crystal; space group; case; theory; remark; ¹⁷O Fermi contact term [MHz]; oxygen-17 anisotropic hyperfine constant b, defined by A∥ = a + 2b [MHz]
alpha-quartz silicon(IV) oxide; P3₂21; native oxygen interstitial paired with a native oxygen interstitial, charge 0, spin 1, about C1 symmetry, nucleus: O with 2 Si at 1.62 to 1.63 Å, 3.48 Å from the atom with the most spin; r2SCAN on HSE06 geometries; in a test radical the isotropic part was over 25% off the all-electron value; -2.46; -1.64